Computed values

Crystal; System; Functional; Remark; Result
interstitial O in amorphous In-Ga oxide (In:Ga = 2:1); at a site where it rests at charge 0 as a peroxide ion, with O bonded to Ga at 2.03 Å, In at 2.17 Å, In at 2.58 Å, and O bonded to Ga at 2.13 Å, In at 2.23 Å, Fermi level at the conduction band minimum, against ½O2; DFT-HSE06; "a learned potential made the glass; not checked against measurements, and a related check on crystals missed; a single hole may be bound too weakly; one site in one model"; E^f (q = -1) 0.97 eV
near-interfacial H_i defect in an a-HfO2/a-InGa3Zn2O8 stack; 0.6 Å from interface 2 in a-InGa3Zn2O8, bonded to 1 O for q = +1 and to 1 Ga + 1 Hf for q = -1, EF at the VBM of a-InGa3Zn2O8, relative to H2 molecules; DFT-HSE06; "one site in one model; not checked against measurements"; "defect formation energy E_f for q = +1 -3.03 eV; defect formation energy E_f for q = 0 2.56 eV; defect formation energy E_f for q = -1 3.65 eV"
CH2C(O)CHC(CH2)O* on Si-terminated PtSi(011) (setting with b < a < c); -; optB88-vdW//rev-vdW-DF2; the same calculation in rev-vdW-DF2 missed its lab check; formation energy relative to CH4(g), H2O(g) and H2(g) 3.56 eV
substitutional fluorine impurity (F_O) in amorphous InGaZnO4; at an O site originally bonded to In at 2.06 Å, Zn at 2.16 Å, In at 2.21 Å, In at 2.24 Å, Fermi level at the conduction band minimum, against ½F2 and ½O2; DFT-r2SCAN; "a learned potential made the glass; not checked against measurements; one site in one model; in a larger cell the conduction band may take its electrons; includes a lasting rearrangement of the glass"; E^f (q = -1) 1.94 eV
Al(Me-amd) adsorbed on Ir(111); Me-amd: N,N'-dimethylacetamidinate; r²SCAN+rVV10//rev-vdW-DF2; the same calculation in rev-vdW-DF2 missed its lab check; ΔEf [Al(s), CH4(g), NH3(g), H2(g) reference] 1.33 eV
RuH(PF2) adsorbed on Ru(0001); -; optB88-vdW//rev-vdW-DF2; the same calculation in rev-vdW-DF2 missed its lab check; ΔEf [Ru(s), HF(g), PH3(g), H2(g) reference] -2.10 eV
CH3CH adsorbed on Si-terminated TiSi(210) (axes b < c < a); -; RPBE//rev-vdW-DF2; the same calculation in rev-vdW-DF2 missed its lab check; E_form using CH4 gas and H2 gas as references 1.91 eV
Sc(cyclo[C(CH2)CHCHCHCH])(MeCp) adsorbed on Sc/Si-terminated ScSi(010) (axes c < a < b); -; RPBE//rev-vdW-DF2; the same calculation in rev-vdW-DF2 missed its lab check; reaction energy of formation from solid scandium, gaseous CH4 and gaseous H2 12.49 eV
CoH on the mixed cobalt/silicon-terminated CoSi (100) surface; -; RPBE//rev-vdW-DF2; the same calculation in rev-vdW-DF2 missed its lab check; formation energy using bulk cobalt and the gas-phase H2 molecule as references 0.42 eV
CN adsorbed on the (010) surface of NiSi with mixed Ni/Si termination (lattice parameters b < a < c); -; rev-vdW-DF2; this method missed its lab check; formation energy relative to CH4(g), NH3(g) and H2(g) 2.06 eV
N dopant at the O site of amorphous In-Zn-O with cation ratio In:Zn = 2:1; on a threefold O site with In neighbors at 2.09, 2.09 and 2.12 Å in the pristine host, Fermi energy at the conduction band edge, with respect to ½N2 and ½O2; HISS; "a learned potential made the glass; not checked against measurements, and a related check on crystals missed; one site in one model"; E^f (q = +1) 4.86 eV
NH adsorbed on the Mo(110) surface with 12.5 preadsorbed NH per nm²; slab cell with a surface area of 1.12 nm²; r²SCAN+rVV10//rev-vdW-DF2; "the same calculation in rev-vdW-DF2 missed its lab check on clean surfaces; the layer rearranges into a higher form than its reference, and a lower one may exist"; "E_form using NH3 gas and H2 gas as references -0.57 eV; adsorption energy difference from the bare surface (positive if weaker) 0.95 eV"
SiClN(C(CH3)(NCH3))(CH3) adsorbed on Ni-terminated δ-Ni2Si(100) (axes b < a < c); -; rev-vdW-DF2; this method missed its lab check; E_form relative to CH4, NH3, SiH4, HCl and H2 gases 0.87 eV
oxygen vacancy near the a-Al2O3/a-InGaZn4O7 interface; 0.2 Å from interface 2 in a-InGaZn4O7, coordinated by 1 Al, 1 In and 1 Zn, EF at the a-InGaZn4O7 VBM, chemical potential referenced to O2 molecules; HISS; "one site in one model; a lower structure may be missing; not checked against measurements"; defect formation energy E_f for q = +2 -1.83 eV
MoO(HCl)(NH2)Cl3 on β-Mo2N(001) with both Mo and N atoms in the terminating layer; -; rev-vdW-DF2; "this method missed its lab check; some starts fell apart, so it may be short-lived"; E_form (ref. Mo(s), HCl(g), NH3(g), H2O(g), H2(g)) -5.00 eV
CH2C(O)CHC(CH2)O adsorbed on Rh(111) with an N precoverage of 4.0 nm⁻²; slab cell with a surface area of 1.01 nm²; r²SCAN+rVV10//rev-vdW-DF2; "the same calculation in rev-vdW-DF2 missed its lab check on clean surfaces; the slab's lower magnetic state isn't used"; "formation energy relative to CH4(g), H2O(g) and H2(g) 5.07 eV; adsorption energy difference from the bare surface (positive if weaker) 0.31 eV"